regular Si-O bonding site near the all-amorphous interface of Al2O3 on SiO2, 0.4 Å into the amorphous Al2O3 from interface 1, total charge 0, reaction: among the atoms of Si-O + a free H atom, a step that breaks Al-O, Al-O and Al-O and forms Al-O and O-H by HISS (remark: one path at one site in one model; not checked against measurements) → initial-state total energy relative to the neutral site and atomic H in vacuum 0.06 eV, energy of the final state relative to the neutral site alone and an isolated H atom 1.15 eV